{"formula": "ordered Sb₂Se₁.₅Te₁.₅", "sg": "Cm", "case": "point defect P_Te (site 2 of 3), 1 of 9 replaced", "xc": "r²SCAN+D3(BJ)", "substitutional energy [eV]": 0.98}
{"formula": "ordered Rb₁.₅K₀.₅AgP", "sg": "Pm", "case": "point defect Hg_Ag, 1 of 8 replaced", "xc": "DFT-r2SCAN", "substitutional energy [eV]": 0.83}
{"formula": "chalcopyrite CuInSe₂", "case": "point defect Sb_Se, 1 of 16 replaced", "xc": "AM05", "remark": "doubtful: it includes the strain energy of another functional's geometry", "substitutional energy [eV]": 1.40}
{"formula": "β1-Ni₃Si", "case": "point defect Cd_Ni, 1 of 24 replaced", "xc": "DFT-r2SCAN", "substitutional energy [eV]": 2.17}
{"formula": "SrCu2SnSb2", "sg": "P-3m1", "case": "P substituting for Sb, 1 in 8", "xc": "DFT-HSE06", "substitutional energy [eV]": 0.00}
{"formula": "wurtz-stannite Cu₂CdSiS₄", "case": "point defect Pt_Si, 1 of 4 replaced", "xc": "DFT-HSE06", "substitutional energy [eV]": 3.58}
{"formula": "La₂Pd₃ZnSn₄", "sg": "C222", "case": "point defect Ge_Sn (site 1 of 3), 1 of 12 replaced", "xc": "PET-OMAD-S (machine-learned potential)", "substitutional energy [eV]": 0.09}
{"formula": "AgAlTe₂", "sg": "I-42d", "case": "point defect Ga_Ag, 1 of 8 replaced", "xc": "MACE-MPA-0 (machine-learned potential)", "substitutional energy [eV]": 0.93}
{"formula": "hexagonal YInO₃", "sg": "P6₃cm", "case": "point defect Si_O (site 3 of 4), 1 of 18 replaced", "xc": "rMS-RPBEl", "remark": "doubtful: it includes the strain energy of another functional's geometry", "substitutional energy [eV]": 7.89}
{"formula": "T-YNbO₄", "case": "point defect In_Y, 1 of 8 replaced", "xc": "DFT-r2SCAN", "substitutional energy [eV]": 6.25}
{"formula": "delafossite PtCoO₂", "case": "point defect Re_Co, 1 of 7 replaced", "xc": "DFT-PBEsol", "remark": "doubtful: two programs disagree under PBEsol", "substitutional energy [eV]": 2.29}
{"formula": "L12 TaRh₃", "case": "point defect Na_Ta, 1 of 8 replaced", "xc": "rMS-RPBEl", "remark": "doubtful: it includes the strain energy of another functional's geometry", "substitutional energy [eV]": 4.19}
{"formula": "Ti₂InN MAX phase", "case": "point defect Pt_Ti, 1 of 16 replaced", "xc": "DFT-HSE06", "substitutional energy [eV]": 2.22}
{"formula": "rock-salt MnN", "sg": "Fm-3m", "case": "point defect H_N, 1 of 16 replaced", "xc": "DFT-HSE06", "remark": "not the ground state", "substitutional energy [eV]": 0.49}
{"formula": "YCu₄", "sg": "Fmmm", "case": "point defect Zr_Y, 1 of 6 replaced", "xc": "r²SCAN+SOC", "remark": "doubtful: it includes the strain energy of another functional's geometry", "substitutional energy [eV]": 0.31}
{"formula": "Ba₂ZnAs₂", "sg": "C2/c", "case": "point defect Au_Zn, 1 of 6 replaced", "xc": "DFT-HSE06", "remark": "doubtful: it includes the strain energy of another functional's geometry", "substitutional energy [eV]": 1.22}